Simulation summary

1. the reaction RhO2* → RhO* + O* on Rh(100): harmonic transition-state theory on rev-vdW-DF2 (remark: this method missed its lab check on barriers) log10 of the forward rate constant in s⁻¹ (200 °C) 8.2, log10 of the forward rate constant in s⁻¹ (300 °C) 9.1, log10 of the forward rate constant in s⁻¹ (400 °C) 9.7, log10 of the backward rate constant in s⁻¹ (300 °C, per site at unit coverages) 9.4
2. surface reaction CHCHCCH(ads) + O(ads) → CHCCHC(ads) + OH(ads) on Ir(100): harmonic transition-state theory on rev-vdW-DF2 (remark: this method missed its lab check on barriers) log10 of the forward rate constant in s⁻¹ (200 °C, per site at unit coverages) 3.1, log10 of the forward rate constant in s⁻¹ (300 °C, per site at unit coverages) 4.8, log10 of the forward rate constant in s⁻¹ (400 °C, per site at unit coverages) 6.0, log10 of the backward rate constant in s⁻¹ (300 °C, per site at unit coverages) 6.0
3. (CH3)3CNH2(ads) → (CH3)3CNH(ads) + H(ads) on Mo(110) at a NH precoverage of 10.7 nm⁻², 1.12 nm² surface supercell: harmonic transition-state theory on optB88-vdW//rev-vdW-DF2 (remark: the same calculation in rev-vdW-DF2 missed its lab check on clean surfaces' barriers; may be too fast, as any rise to the separated fragments isn't counted) log10 of the forward rate constant in s⁻¹ (200 °C) 1.9, log10 of the forward rate constant in s⁻¹ (300 °C) 3.9, log10 of the forward rate constant in s⁻¹ (400 °C) 5.3, log10 of the reaction probability per collision from the gas (300 °C, if the layer doesn't block it) -7.6